Simulation summary

ErAgTe2 in P-421m by mBEEF -> computed Eg 0.00 eV
TlInCl₆ in C2 by mBEEF -> computed Eg 2.96 eV
ThPb in I41/amd by PBEsol -> computed Eg 0.00 eV
VRh in Pmma, in the TaRh lattice by r2SCAN+SOC -> computed Eg 0.00 eV
discandium carbide in P-3m1, at 8 GPa by HSE06 -> computed Eg 0.00 eV
Zr₂SnSe₆ in P-31m by HSE12 -> computed Eg 0.69 eV
CuAs₂O₆ in P-1, [010] axis strained by -2.4%, remaining dimensions unchanged by CAM-B3LYP -> computed Eg 7.19 eV
BeCdHgTe3 in Cm by HSE06 -> computed Eg 1.52 eV
SiSe in P63mc by LDA -> computed Eg 0.00 eV
Si2CN4 in Aea2 by WC -> computed Eg 4.26 eV
scheelite-type strontium molybdate in I4₁/a, at 16 GPa by HSE06 -> computed Eg 5.36 eV
ordered Hf₀.₇₅Ti₀.₂₅S₀.₅Se₁.₅ in P3m1 by r2SCAN+D3(BJ) -> computed Eg 0.30 eV